DFT results

r²SCAN run on Sc2Ir3Si (P6_3/mmc) finished: D(EF) with spin-orbit interaction = 0.48 per eV per atom, cohesive energy per atom with spin-orbit coupling (SOC) = 6.36 eV/atom
r²SCAN+rVV10 run on FeTi4Te8 (C2/m) finished: D(EF) with spin-orbit interaction = 0.47 per eV per atom
r²SCAN run on Hf2Ni2Zn (P4/mbm) finished: D(EF) with spin-orbit interaction = 0.74 per eV per atom, cohesive energy per atom with spin-orbit coupling (SOC) = 4.98 eV/atom
r²SCAN run on MgRuRhSb (F-43m) finished: D(EF) with spin-orbit interaction = 0.41 per eV per atom
r²SCAN+rVV10 run on TlAg3VSe4 (P-43m) finished: D(EF) with spin-orbit interaction = 0.22 per eV per atom
r²SCAN run on Ba2AgAu4Sn3 (P-4m2) finished: D(EF) with spin-orbit interaction = 0.39 per eV per atom
r²SCAN run on BaAu2GaSn (P4/nmm) finished: D(EF) with spin-orbit interaction = 0.45 per eV per atom
r²SCAN+rVV10 run on Cs4UNp3Se8 (R-3m) finished: D(EF) with spin-orbit interaction = 0.20 per eV per atom
r²SCAN run on Sc5AlSb2 (I4/mcm) finished: D(EF) with spin-orbit interaction = 0.67 per eV per atom
r²SCAN run on YRuIrSi2 (I-4m2) finished: D(EF) with spin-orbit interaction = 0.30 per eV per atom, cohesive energy per atom with spin-orbit coupling (SOC) = 6.28 eV/atom
r²SCAN run on Sc3HfPt4 (Pmmm) finished: D(EF) with spin-orbit interaction = 0.54 per eV per atom, cohesive energy per atom with spin-orbit coupling (SOC) = 6.05 eV/atom
r²SCAN run on SrMgPt2Si2 (P-3m1) finished: D(EF) with spin-orbit interaction = 0.37 per eV per atom
r²SCAN run on Ni8Al2Sb (C2/m) finished: D(EF) with spin-orbit interaction = 0.80 per eV per atom
r²SCAN run on SrAu6Al (P4/mmm) finished: D(EF) with spin-orbit interaction = 0.43 per eV per atom
r²SCAN run on Au4SnSb (P1) finished: D(EF) with spin-orbit interaction = 0.36 per eV per atom
r²SCAN+rVV10 run on KCd4Sb3 (R-3m) finished: D(EF) with spin-orbit interaction = 0.04 per eV per atom